First-principles data

Calculations on monoclinic HfSiP2 (#6) with GGA-PBEsol yield a crystal density of 6.929 g cm⁻³, a ⟨dNN⟩ of 2.355 Å, a lattice parameter a of 3.620 Å, a unit-cell parameter b of 3.605 Å, a cell length c of 5.251 Å and a ∠(a, c) of the conventional cell of 110.1 °.
With r2SCAN meta-GGA, we obtain for tetragonal Y2ScCu (#99) a crystal density of 4.755 g cm⁻³, a ⟨dNN⟩ of 2.990 Å, a lattice parameter a of 3.378 Å, a cell length c of 8.763 Å and a mean distance d_avg of the 12 nearest atoms from the Cu site of 3.066 Å.